Computed values

monoclinic AsP5 [No. 8], Ge atom occupying a P lattice site, at (0.04, 0, 0.49), Wyckoff 2a by DD-RSH-CAM → acceptor ionization energy (0/−) 0.05 eV, Ec − ε(0/−) 0.67 eV
orthorhombic MgSrSi [No. 62], vacancy on the Si sublattice by DD-RSH-CAM (remark: further charges may be stable) → ε(2+/+) − Ev 0.12 eV, Ec − ε(2+/+) 0.15 eV